Crystal & Symmetry & System & Method & Remark & Result & observed \\
\hline
Te4As3PO2 & Cm, monoclinic & - & MN12-SX & - & theoretical minimum direct energy gap 0.880 eV & - \\
LiS8 & Cm, monoclinic & P = 1.5 GPa & r²SCAN & - & average volume per atom 21 Å³/atom & - \\
LiNbO3-type SnZnO3 & - & +2.4% uniaxial strain parallel to [1-100] & rigid-ion Morse (force field) & - & E_strain 4.735 meV per atom; stress along the uniaxial loading direction (positive for tension) 5.669 GPa & - \\
Ti2Zr2CN3 & R3m, rhombohedral & +2.4% uniaxial strain parallel to [0001] & r²SCAN & - & mean ε_trans -0.591 % & - \\
TiCo2Sn & P4/mmm & +1% biaxial strain in the (001) plane, other dimensions held & PBEsol+DMFT & - & largest persistent d-electron local moment in the paramagnet 0.478 μB; maximum instantaneous local moment of a d shell 1.604 μB; QP mass enhancement 1.790 & - \\
Fe6MoTi5 & Immm, orthorhombic & +3.6% uniaxial strain parallel to [100] & PBEsol & - & a-axis length 4.282 Å; length of lattice vector b 5.796 Å; lattice parameter c 12.21 Å; crystallographic density Dx 7.350 g/cm^3; average nearest-neighbor distance ⟨dNN⟩ 2.492 Å; minimum first-shell coordination distance d_min of Fe 2.489 Å & - \\
CuMn7O8 & P4/mmm, tetragonal & - & r2SCAN+rVV10 & not the ground state & net magnetization 2.1 μ_B/atom & - \\
MoCoSe4 & P2/c, monoclinic & - & PET-OMat-S (machine-learned potential) & - & incompressibility 98 GPa & - \\
AlZnCo2Ir2Ti2 & P-4m2, tetragonal & - & SevenNet-0 (machine-learned potential) & - & c44 61.49 GPa; VRH Poisson's ratio 0.417; polycrystalline longitudinal sound velocity 4.813 km s⁻¹; transverse sound velocity vt of the polycrystalline aggregate 1.811 km s⁻¹; θD from elastic constants 255.8 K & - \\
Kr & Im-3m & - & PBEsol+D3(BJ) & - & E − E_fcc 3.77 meV per atom & - \\
Mg4CdSe3Te2 & Cm, monoclinic & - & AM05 & - & formation energy from the elements -0.9 eV atom⁻¹ & - \\
TaI5 & P-1, triclinic & P = 6 GPa & rev-vdW-DF2 & - & a-axis length 6.520 Å; length of lattice vector b 7.109 Å; lattice parameter c 9.663 Å; crystallographic density Dx 7.287 g/cm^3; average nearest-neighbor distance ⟨dNN⟩ 2.677 Å; mean Ta-site bond distance (CN = 6) 2.715 Å & TaI5 (hexagonal) at ambient pressure: density 5.8 g/cm³ (298 K) \\